Computed values

| compound | symmetry | method | DOS within ~0.2 eV of EF [states/eV per atom] | ħω_p (directional average) [eV] | in-plane Drude plasma frequency [eV] | intraband plasma frequency ωp (E ∥ c) [eV] | ρ × λ (directional average) [10⁻¹⁶ Ω m²] | in-plane ρλ product [10⁻¹⁶ Ω m²] |
|---|---|---|---|---|---|---|---|---|
| Zn3In2 | R-3m | DFT-r2SCAN | 0.257 | 8.123 | 8.447 | 7.432 | 10.30 | 9.809 |